- Ba(NH₂)₂ (barium amide) (space group C2/m), gap: G0W0, wavelength: 589, thickness: 500: r²SCAN calculated Kane parameter Ep for the transition across the lowest direct bandgap 1.81 eV
- Li₇Lu₃Cu₂As₆ (space group P31m), gap: HSE06, wavelength: 1064, thickness: 500: r²SCAN calculated Kane parameter Ep for the transition across the lowest direct bandgap 0.03 eV
- Zn₂GaSbN₄ (space group Pmn2₁), gap: HSE06, wavelength: 589, thickness: 500: r2SCAN+D4 calculated Kane parameter Ep for the transition across the lowest direct bandgap 2.20 eV
- Au2IBr (space group Cmme), gap: HSE06, wavelength: 589, thickness: 500: r2SCAN+rVV10 calculated Kane parameter Ep for the transition across the lowest direct bandgap 0.00 eV
- monoclinic manganese metavanadate, gap: HSE06, wavelength: 589, thickness: 500: r2SCAN+U calculated Kane parameter Ep for the transition across the lowest direct bandgap 0.12 eV
- NaInAl2S4 (space group P4/mcc), gap: HSE06, wavelength: 589, thickness: 500: r²SCAN calculated Kane parameter Ep for the transition across the lowest direct bandgap 5.24 eV
- AcAlF6 (space group R-3m), gap: HSE06, wavelength: 150, thickness: 500: r2SCAN+rVV10 calculated Kane parameter Ep for the transition across the lowest direct bandgap 0.00 eV
- RbGeH3 (space group Pnma), gap: HSE06, wavelength: 589, thickness: 500: r2SCAN+rVV10 calculated Kane parameter Ep for the transition across the lowest direct bandgap 0.00 eV
- Rb₂La₃AsS₄ (space group R3̄m), gap: HSE06, wavelength: 589, thickness: 500: r2SCAN+rVV10 calculated Kane parameter Ep for the transition across the lowest direct bandgap 1.59 eV
- enargite-type copper thiophosphate, gap: HSE06, wavelength: 589, thickness: 500: r²SCAN calculated Kane parameter Ep for the transition across the lowest direct bandgap 0.94 eV
- Ag₂GeTe₃ (space group Cc), gap: HSE06, wavelength: 589, thickness: 500: r2SCAN+rVV10 calculated Kane parameter Ep for the transition across the lowest direct bandgap 1.70 eV
- BiAl₄Se₅ (space group Pmm2), gap: HSE06, wavelength: 589, thickness: 500: r2SCAN+rVV10 calculated Kane parameter Ep for the transition across the lowest direct bandgap 0.01 eV
- BaBiO₂I (space group Cmcm), gap: HSE06, wavelength: 589, thickness: 500: r2SCAN+rVV10 calculated Kane parameter Ep for the transition across the lowest direct bandgap 0.02 eV
- Cs₂CdI₄ (cesium tetraiodocadmate) (space group C222₁), gap: HSE06, wavelength: 589, thickness: 500: r2SCAN+rVV10 calculated Kane parameter Ep for the transition across the lowest direct bandgap 3.21 eV
- Mg₂ZnP₂ (space group P3̄m1), gap: HSE06, wavelength: 589, thickness: 500: r²SCAN calculated Kane parameter Ep for the transition across the lowest direct bandgap 0.00 eV
- CaAlF5 (space group Pnma), gap: HSE06, wavelength: 589, thickness: 500: r²SCAN calculated Kane parameter Ep for the transition across the lowest direct bandgap 0.00 eV
- Ca₂GeSiN₄ (space group I4̄), gap: G0W0, wavelength: 589, thickness: 500: r²SCAN calculated Kane parameter Ep for the transition across the lowest direct bandgap 3.30 eV
- Cs₂NaInH₆ (space group Fm3̄m), gap: G0W0, wavelength: 589, thickness: 500: r²SCAN calculated Kane parameter Ep for the transition across the lowest direct bandgap 0.00 eV
- scheelite-type sodium lanthanum tungstate (space group I4̄), gap: HSE06, wavelength: 589, thickness: 500: r²SCAN calculated Kane parameter Ep for the transition across the lowest direct bandgap 0.22 eV
- BiTeCl (bismuth tellurochloride) (space group P3m1), gap: HSE06, wavelength: 589, thickness: 500: r2SCAN+D4 calculated Kane parameter Ep for the transition across the lowest direct bandgap 0.68 eV
- HfSe₂S (space group P2₁/m), gap: HSE06, wavelength: 589, thickness: 500: r2SCAN+rVV10 calculated Kane parameter Ep for the transition across the lowest direct bandgap 0.00 eV
- TiSbI₃Cl₄ (space group P6₃mc), gap: HSE06, wavelength: 589, thickness: 500: r2SCAN+D4 calculated Kane parameter Ep for the transition across the lowest direct bandgap 0.05 eV
- AlGe2O5(OH) (space group Pnma), gap: G0W0, wavelength: 589, thickness: 500: r²SCAN calculated Kane parameter Ep for the transition across the lowest direct bandgap 0.00 eV
- BaSrP₂Se₆ (space group P2₁), gap: HSE06, wavelength: 589, thickness: 500: r2SCAN+rVV10 calculated Kane parameter Ep for the transition across the lowest direct bandgap 0.26 eV
- LaTeI (space group P2₁/c), gap: HSE06, wavelength: 589, thickness: 500: r2SCAN+D4 calculated Kane parameter Ep for the transition across the lowest direct bandgap 0.06 eV
- K₂Tl₄(CO₃)₃ (space group Cm), gap: HSE06, wavelength: 589, thickness: 500: r²SCAN calculated Kane parameter Ep for the transition across the lowest direct bandgap 0.18 eV
- Rb₂Al₂H₃ (space group C2/m), gap: HSE06, wavelength: 589, thickness: 500: r²SCAN calculated Kane parameter Ep for the transition across the lowest direct bandgap 1.88 eV
- CsTlHfO₃ (space group Cmcm), gap: HSE06, wavelength: 589, thickness: 500: r²SCAN calculated Kane parameter Ep for the transition across the lowest direct bandgap 0.03 eV
- Ra₃Dy₄O₉ (space group R32), gap: HSE06, wavelength: 589, thickness: 500: GGA-PBE (remark: 4f levels left out) calculated Kane parameter Ep for the transition across the lowest direct bandgap 1.07 eV
- Bi₂CuO₂I₃ (space group P4/nmm), gap: HSE06, wavelength: 589, thickness: 500: r2SCAN+rVV10 calculated Kane parameter Ep for the transition across the lowest direct bandgap 0.06 eV
- ZnSc₂S₄ (space group Fd3̄m), gap: G0W0, wavelength: 589, thickness: 500: r2SCAN+rVV10 calculated Kane parameter Ep for the transition across the lowest direct bandgap 0.38 eV
- RbInH₂ (space group Cmcm), gap: HSE06, wavelength: 589, thickness: 500: r²SCAN calculated Kane parameter Ep for the transition across the lowest direct bandgap 8.00 eV